monoclinic HfO2 (P21/c), interstitial H next to interstitial O, charge -1 | r2SCAN meta-GGA (remark: such values missed their lab check, which had only other elements; the frozen core may make Hf's shifts 10 to 20% too large) | initial-state Hf 4f binding-energy shift from the perfect crystal (one atom 2.4 Å from the defect's centre, the 3rd highest in value of 3 sorts there): -0.28 eV | initial-state Hf 4f binding-energy shift from the perfect crystal (one atom 2.4 Å from the defect's centre, the 2nd highest in value of 3 sorts there): -0.14 eV | initial-state Hf 4f binding-energy shift from the perfect crystal (one atom 2.4 Å from the defect's centre, the highest in value of 3 sorts there): 0.16 eV | initial-state Hf 4f binding-energy shift from the perfect crystal (mean over 2 atoms 2.9 Å from the defect's centre): -0.18 eV | initial-state Hf 4f binding-energy shift from the perfect crystal (one atom 3.1 Å from the defect's centre): -0.28 eV
SiO2(101) (α-cristobalite) with a surface hydroxyl density of 4.9 nm⁻² in the form of single silanols, etch step (*O)3Si(OH) + COF2(g) → (*O)3SiF + COF(OH)(g) (COF2 replacing OH), 1.63 nm² surface cell | r²SCAN+rVV10 | length of the new Si-F bond in the product: 1.57 Å
clean (110) surface of RuAl, surface Ru atom (bonded to 6 Al and 4 Ru, and to Cl and Nb of the adsorbate; 0.2 Å above the adsorbate-free surface's top heavy atom) beside reacted NbCl5 (split into Cl3Nb (on Al and Ru) and 2 × Cl (on Al and Ru)), adsorbate coverage of 1.00 per nm² | RPBE ΔSCF on r²SCAN+rVV10 geometries (remark: its lab check passed, but had no case like this; its calibration, in a metal, may not carry over; other products may be lower) | core-level Ru 3d5/2 binding energy (from the Fermi level, calibrated to one measured line): 279.04 eV
gas-phase reaction Al(CH3CH(CH3)O)(N(CH3)2)2 → Al(CH3CH(CH2)O)(N(CH3)2) + HN(CH3)2 | RPBE//PBE0-D3(BJ) (remark: the same calculation in ωB97M-V missed its lab check on main-group barriers) | activation enthalpy at 298 K (one step): 147.6 kJ/mol
gas-phase dissociative ionization e⁻ + ZnEt(CF3) → ZnEt⁺ + CF3 + 2 e⁻ | ωB97M-V//ωB97X-D3(BJ) (remark: not checked against measurements) | thermochemical threshold energy at 0 K: 10.21 eV
P-doped silica glass (PSG, atomic P/Si = 1/8, Si32P4O74 supercell), reaction P-O + HCl → P-Cl + H-O of one molecule with one P-O bond, final state of the reaction at a single representative bond with d(P–O) = 1.56 Å, ∠P–O–Si = 144°, attacked P bonded to 4 O, leaving O to 1 P + 1 Si | r²SCAN+rVV10 (remark: the glass is a bond-switching model) | distance from the attacked P to the leaving O: 3.04 Å | distance from the attacked P to the molecule's Cl: 2.02 Å | distance from the molecule's Cl to the transferred H: 5.41 Å | distance from the leaving O to the transferred H: 0.97 Å
reaction H2O + GeF(OH)3 → HF + Ge(OH)4 in aqueous solution, 1 molar in pure water, molecules treated as undissociated, explicit solvent omitted | ωB97M-V/C-PCM//B3LYP-D4 (remark: checked against only a few measurements) | Gibbs energy of reaction at 25 °C: 19.1 kJ/mol
H interstitial at the coincidence interface between tetragonal MoSi2(110) and Ta-terminated TaN(0001) (WC structure), solute at the most stable interstitial site, one per 0.71 nm², 4:9 coincidence cell, 0.1° rotation, TaN strained by 2.8% and 2.5% | r2SCAN meta-GGA (remark: not checked against measurements; an idealized interface, with no sites tried inside the TaN) | segregation energy from an interstitial site in bulk MoSi2 (negative if bound): -1.16 eV
gas-phase reaction Pd(Me-amd)2 → Pd(Me-amd) + Me-amd, Me-amd: N,N'-dimethylacetamidinato | a collision-limit estimate on CCSD(T)//PBE0-D3(BJ) (remark: not checked against measurements; the program warned about an electronic state) | log10 of an upper bound on the high-pressure rate constant in s⁻¹ (200 °C): -19.7 | log10 of an upper bound on the high-pressure rate constant in s⁻¹ (300 °C): -12.4 | log10 of an upper bound on the high-pressure rate constant in s⁻¹ (400 °C): -7.3
H/Si(110) (H-capped everywhere but the reacting site), band of the antisymmetric Si-H stretch of SiH3 bonded to Si (one mode per cell) at the reacting site after the step SiH3Cl(g) → SiH3* + Cl* (at two bonded surface atoms (bare Si and bare Si)), cell area 1.3 nm² | rev-vdW-DF2 (remark: not checked against measurements; the product may have lower forms) | infrared intensity (per cell, field normal to the surface): 5.7 km/mol
*BHN(C(CH3)(NCH(CH3)2))(CH(CH3)2) → *iPr-amd + *BH step on cobalt (0001), iPr-amd: N,N'-diisopropylacetamidinate | harmonic transition-state theory on r²SCAN+rVV10//rev-vdW-DF2 (remark: the same calculation in rev-vdW-DF2 missed its lab check on barriers; its magnetic state may differ from rev-vdW-DF2's) | log10 of the forward rate constant in s⁻¹ (200 °C): 0.8 | log10 of the forward rate constant in s⁻¹ (300 °C): 2.9 | log10 of the forward rate constant in s⁻¹ (400 °C): 4.4
second transition state in the aqueous cleavage of the Ge-Si bond of Ge(SiH3)(OH)2-SiH3 (a cluster model of SiGe) by water (helped by F⁻), 3 further explicit waters, etchant at 1 mol/L, associative path; at this point: Ge-Si breaks | B3LYP-D4/C-PCM | Ge-Si distance (bond to the leaving group): 3.302 Å | magnitude of the imaginary frequency: 57 cm-1
As on Te's site in free-standing monolayer 2H-MoTe2 | rev-vdW-DF2 | most stable charge with Fermi level in mid gap: -1 e
clean (111) surface of copper, pentakis(dimethylamido)tantalum adsorbed on a full inhibitor layer of acetic acid (bound by AcOH → C2H3O2* + ½ H2; 6.7 per nm²), less one molecule per cell,, 1.48 nm² supercell | optB88-vdW//r²SCAN+rVV10 (remark: not checked against measurements) | molecular adsorption energy (negative if bound): -1.04 eV
Mo (Im-3m), C-C pair (interstitial C), 108 atoms in the defect-free supercell | PBEsol on rescaled r²SCAN geometries (remark: not checked against measurements; the interaction reaches far, so further shells and periodic images may matter) | binding energy (of the most stable configuration found, positive if they attract): 0.374 eV
Ru2Si (Pnma), off-center O on Ru's site, the 4c Ru site whose nearest neighbor is Si at 2.45 Å | r²SCAN + defect scattering theory (remark: not checked against measurements) | residual resistivity in the dilute limit (averaged over directions): 36.0 μΩ cm per at.% | residual resistivity in the dilute limit (along a): 45.2 μΩ cm per at.% | residual resistivity in the dilute limit (along b): 23.8 μΩ cm per at.% | residual resistivity in the dilute limit (along c): 39.0 μΩ cm per at.%
Ir(cyclo[CH2CHCHCHCHCH])(EtCp) adsorbed on Ir(211) | RPBE//rev-vdW-DF2 (remark: the same calculation in rev-vdW-DF2 missed its lab check) | formation energy (against Ir(s), CH4(g) and H2(g)): 13.37 eV
the aqueous equilibrium [Ni(NH2OH)2(H2O)4]²⁺ + NH2OH ⇌ [Ni(NH2OH)3(H2O)3]²⁺ + H2O, ligand, in any protonation state: hydroxylamine | LC-ωPBE-D3(BJ)/SMD//B3LYP-D4 with no outer waters (remark: the same calculation in ωB97M-V/SMD missed its lab check; the method's mean absolute error on like measurements is 8.8 log units) | log10 of the binding constant at 25 °C: 3.4
interstitial H in amorphous Ga-Zn oxide (Ga:Zn = 2:1), 168-atom sample no. 5 | HSE06 + transition-state theory with r²SCAN prefactors (remark: a learned potential made the glass; the activation energy is too high, to judge by measurements) | log10 of the defect's diffusivity in cm²/s (charge +1, at 100 °C): -17.1 | log10 of the defect's diffusivity in cm²/s (charge +1, at 200 °C): -14.0 | log10 of the defect's diffusivity in cm²/s (charge +1, at 300 °C): -12.0 | log10 of the defect's diffusivity in cm²/s (charge +1, at 400 °C): -10.6
AlN(10-10) with NH2 and H coadsorbed on all surface Al and N sites, respectively (one per site), reaction N-AlMe2* + H → N-AlMe(CH2)* + H2 (hydrogen abstraction by a radical; following N-H* + AlMe3 → N-AlMe2* + CH4; the grafted Al is bonded to one N and one NH2 of the surface), 0.93 nm² supercell | RPBE//r²SCAN+rVV10 (remark: not checked against measurements; no other adsorption site was searched) | adsorption energy before reaction (negative if bound): 0.08 eV
gas-phase dissociative ionization e⁻ + (CH2SiH2)2 → C2H7Si2 (SMILES [CH]1[SiH2]C[SiH2]1) + H⁺ + 2 e⁻, parent molecule: 1,3-disilacyclobutane | PBE0-D3(BJ)//ωB97X-D3(BJ) (remark: not checked against measurements) | thermochemical threshold energy at 0 K: 17.69 eV
superlattice built from repeated rutile TiO2/ZrO2 (100) bilayers, cation planes per layer: 5/1, stress: 0, space group: P2, axes: ideal rutile | r²SCAN+rVV10 (remark: not checked against measurements; the rutile cell can't hold a distortion that may lower it; functionals disagree on how polar it is; the cell is polar, so this may be a frozen ferroelectric's response; undoped rutile TiO2 comes out much too soft) | ionic polarization from formal charges: 11.9 μC/cm²
wurtzite GaN (P63mc), F on N's site next to Li on Ga's site, in its lowest form at each charge | HSE06 hybrid DFT (remark: not checked against measurements) | transition level above the valence band top at a hydrostatic volume change of -1.5% (+1/0): 0.297 eV | transition level above the valence band top at a hydrostatic volume change of +1.5% (+1/0): 0.367 eV | transition level above the valence band top at -2% biaxial strain in the (001) plane (+1/0): 0.137 eV | transition level above the valence band top at +2% biaxial strain in the (001) plane (+1/0): 0.360 eV | transition level above the valence band top at -1% strain under uniaxial stress along [100] in the most favourable orientation (+1/0): 0.267 eV | transition level above the valence band top at +1% strain under uniaxial stress along [100] in the most favourable orientation (+1/0): 0.333 eV
pristine tungsten (110) substrate, O atom (in C6H5CoO; bonded to C, and to 2 W of the surface) of reacted CoCp(CO)2 (split into C6H5CoO (on W) and CO (on W)), adsorbate coverage of 0.88 per nm² | RPBE ΔSCF on r²SCAN+rVV10 geometries (remark: its lab check passed, but had no case like this; other products may be lower) | core-level O 1s binding energy (from the Fermi level, calibrated to one measured line): 531.27 eV
the gas-phase reaction Ir(C5Me5)(CO)2 + NH3 → Ir(NH2)(CO)2 + C5Me5H | transition-state theory on ωB97M(2)//PBE0-D3(BJ) (remark: not checked against measurements; the saddle lies below the separated products; the barrier from the reactants' complex may be much higher) | log10 of the rate per molecule in s⁻¹ under 100 Pa of the co-reactant (200 °C): -15.0 | log10 of the rate per molecule in s⁻¹ under 100 Pa of the co-reactant (300 °C): -12.1 | log10 of the rate per molecule in s⁻¹ under 100 Pa of the co-reactant (400 °C): -10.0
amorphous phase of InGaZnO4 (270 K/ps quench), O atom (bonded to 1 In and 2 Ga; 3.21 Å from the defect) at an O vacancy (charge +2; the missing O was bonded to 1 In, 1 Ga and 2 Zn; nearest metals In at 2.4 Å, Zn at 2.4 Å, Ga at 2.6 Å, Zn at 3.0 Å and Zn at 3.2 Å) | r2SCAN meta-GGA (remark: not checked against measurements; a learned potential made the glass; without the cell's charged background, about 0.2 eV higher per unit of positive charge; with the core hole its sign may differ) | initial-state O 1s binding-energy shift (relative to its element's mean in the defect-free film): 0.18 eV | initial-state O 1s binding-energy shift (relative to the same atom without the defect): -0.11 eV
P42/nmc tetragonal ZrO2, Y on 6.25% of cation sites, compensating O vacancies on 1.56% of O sites, film constrained in plane to the (001) net of the polar phase, biaxially strained by -1%, own lowest-energy orientation, alloy modeled by one Zr30Y2O63 SQS | r²SCAN+rVV10 (remark: this method missed its lab check) | energy relative to the polar Pca21 film: -2.2 meV per formula unit
gaseous Cu(acac)(PF3)⁻, doublet, anion of: (acetylacetonato)(trifluorophosphine)copper | ωB97X-D3(BJ) | shortest Cu-O distance (center to ligand): 2.038 Å | longest Cu-O distance (center to ligand): 2.043 Å | Cu-P distance: 2.201 Å | O-Cu-O angle: 91 degrees | smallest O-Cu-P angle: 134 degrees | largest O-Cu-P angle: 136 degrees
orthorhombic antipolar Hf0.5Zr0.5O2 (space group No. 61, Pbca) containing tin on 18.8% of its cation sites, zero stress, one Hf13Zr13Sn6O64 special quasirandom structure (SQS) | DFT-LDA (remark: not checked against measurements) | shortest edge of the pseudocubic cell: 4.970 Å | middle edge of the pseudocubic cell: 5.019 Å | longest edge of the pseudocubic cell: 5.188 Å
Ti-doped orthorhombic Pbcn HfO2 with 6.25% of cation sites doped, zero stress, one Hf30Ti2O64 special quasirandom structure (SQS) | r²SCAN+rVV10 (remark: not checked against measurements) | shortest edge of the pseudocubic cell: 4.881 Å | middle edge of the pseudocubic cell: 5.181 Å | longest edge of the pseudocubic cell: 5.697 Å
reaction InI2(g) + e⁻ → InI⁺(g) + I(g) + 2e⁻ | B2GP-PLYP-D3(BJ)//ωB97X-D3(BJ) (remark: not checked against measurements) | thermochemical threshold energy at 0 K: 9.74 eV
AlIr (Pm-3m), free-standing 2.33 nm thick (110) film, 11 monolayers | PBEsol on rescaled r²SCAN geometries | density of states at the Fermi level: 0.238 states/(eV atom)